Calculations on Ta at the (21-31) twin boundary in hcp Ru (one solute atom per 0.93 nm²) with RPBE (remark: the same calculation in r2SCAN missed its lab check) yield a segregation energy from a substitutional site in bulk Ru (negative if bound) (most stable site) of -0.54 eV.